DFT results

| crystal | symmetry | theory | ΔHf [eV atom⁻¹] |
|---|---|---|---|
| monoclinic NaCuNi3O8 | No. 11 | r2SCAN+U | -0.88 |
| tetragonal BeSi2Sb2 | No. 141 | r2SCAN+rVV10 | 0.05 |
| HgPt2Se3 | P-3m1 | r2SCAN | -0.43 |
| orthorhombic AlSbO3 | No. 54 | r2SCAN+rVV10 | -2.33 |